{"formula": "Al₂CoTi₂", "sg": "I4mm", "xc": "r2SCAN+rVV10", "density of states within about 0.4 eV of the Fermi energy [states/eV per atom]": 0.743}
{"formula": "Bi₂BaO₆", "sg": "P-31m", "xc": "DFT (LDA)", "mean atomic volume [A^3/atom]": 17.2}